DFT results

At the r2SCAN meta-GGA level, the (10-10) surface plane of gold gallium antimonide (Au2Ga2Sb) (P6_3/mmc) shows a surface energy γ of 0.58 J/m². At the HSE06 hybrid DFT level, calcium thiogallate (Cccm) shows a calculated direct band gap of 3.93 eV. In the lab, CaGa2S4 (orthorhombic, Fddd) shows a band gap of 4.2 eV. At the HSE06 hybrid DFT level, thulium gallium telluride (Tm2GaTe) (Cmcm) (remark: 4f levels left out) shows a calculated band-gap energy of 0.00 eV. At the RPBE level, La2Zn17 (R-3m) (remark: −2.06 eV on another face) shows a RPBE ΔE_ads(*S) of -1.69 eV. According to the study of a defect (r2SCAN, against HSE06's band edges), a hydrogen interstitial in Cu2HgSiTeS3 (Cm) has a mid-gap defect formation energy in the most favourable chemical-potential limit of 1.41 eV. At the the study of doping limits (r2SCAN, against HSE06's band edges) level, beta-silver gallium oxide shows an n-type doping limit (E_CBM − E_F) of -0.39 eV. According to G0W0@r2SCAN, sodium thioarsenite (P2_13) has a calculated E_g (G0W0) of 4.30 eV. At the r2SCAN meta-GGA level, the (120) surface plane of zirconium germanide (Zr5Ge4) (Pnma) shows a surface energy γ of 1.77 J/m². According to r2SCAN0, barium holmium aluminum oxide (Ba7HoAl16O32) (P1) has a volume of 14.5 A^3/atom. According to the study of doping limits (r2SCAN, against HSE06's band edges), calcium cadmium arsenide (Ca2CdAs2) (Cmc2_1) has an n-type doping limit (E_CBM − E_F) of 0.13 eV and a p-type doping limit relative to the valence band maximum of 0.08 eV. According to r2SCAN, with faces that a learned potential relaxed and DFT didn't, LN-type zinc metastannate has an energy of formation of a 5 nm nanocrystal based on surface slabs optimised with an ML potential instead of DFT of -1.585 eV atom⁻¹. According to r2SCAN meta-GGA, TaNb2Be2 intermetallic (P4/mbm) has a bulk modulus B of 177 GPa. At the HSE06+TS (on r2SCAN+rVV10's structures) level, chromium silicon telluride (R-3) (scheme: MBD-FI, parts: layers) shows a HSE06 exfoliation energy E_exf with TS dispersion correction of 20.33 meV/Å^2. According to HSE06 hybrid DFT, In6WO12 (R-3) has a calculated direct band gap of 3.78 eV, a calculated band gap with SOC of 3.71 eV, a density of 7.58 g/cm³ and a formation energy ΔE_cp relative to the most competing phases of 30 meV/atom. According to r2SCAN+rVV10, iron indium sulfide (Fe2In2S5) (P2/c) has a calculated band-gap energy of 0.45 eV. According to r2SCAN meta-GGA, the (221) surface plane of Pd5InAl2 intermetallic (Cmmm) has a surface energy γ of 1.29 J/m².